Calculations on Ca2CuGeSi2 in Fmmm with r²SCAN yield a distance between the nearest copper and silicon atoms of 2.27 Å, a distance between the nearest copper and germanium atoms of 2.36 Å and a distance between the nearest calcium and germanium atoms of 3.18 Å.